Computed values

At the rigid-ion Morse (force field) level, BaAl₂Ti₂O₈ (P3̄) (remark: without LO-TO splitting) shows a highest Γ-point phonon frequency of 913 cm-1.
At the HSE level, the (100) surface of ScPd₄Au₃ (I4/mmm) (10.2 Å film) shows a vacuum work function of 4.69 eV.
According to HSE, the (100) surface of SrLaAgSe₃ (P2₁/m) (22.9 Å film) has a calculated band gap Eg of 1.91 eV.
According to GGA-PBEsol, Ni replacing Rh (Ni_Rh) in YRhPt (C2/m) (1 in 12) has an electronic density of states near the Fermi level (within about 0.4 eV) of 0.745 states/eV per atom.
At the GGA-PBEsol level, Y replacing Zr (Y_Zr) (site 2 of 2) in D024 ZrPt₃ (P6₃/mmc) (1 in 8) shows an electronic density of states near the Fermi level (within about 0.4 eV) of 0.339 states/eV per atom.
According to HISS, a (001) film of Ti₂Rh₃ (about 8 Å thick, with Ni for the outermost Rh) has a vacuum work function of 5.19 eV.
At the r²SCAN-L level, a neutral Sr-site vacancy (V_Sr) (16-fold site) in SrPt₃ (R3̄m) (36-atom cell, Pt-rich) (remark: doubtful: it includes the strain energy of another functional's geometry) shows an E_form of -0.02 eV.
At the GGA-PBEsol level, Au₃Cu₃Ga (P6₃/m) (remark: without LO-TO splitting) shows a highest Γ-point phonon frequency of 194 cm-1.